Simulation summary

MgCu2 in Fd-3m by DFT-r2SCAN → longitudinal elastic wave velocity 5.15 km s⁻¹, transverse sound velocity 2.62 km s⁻¹, Debye temperature 362 K; vs experiment: Debye temperature 332 K (C15)
LaAuSb2 in P4/nmm, tetragonal by optB86b-vdW → longitudinal elastic wave velocity 3.45 km s⁻¹, transverse sound velocity 1.79 km s⁻¹, Debye temperature 200 K
Na in Im-3m, cubic by BEEF-vdW → longitudinal elastic wave velocity 3.18 km s⁻¹, transverse sound velocity 1.47 km s⁻¹, Debye temperature 130 K; vs experiment: longitudinal speed of sound 3200 m/s (bcc), transverse speed of sound 1620 m/s, or 1.62 km/s, Debye temperature 158 K (low-temperature value)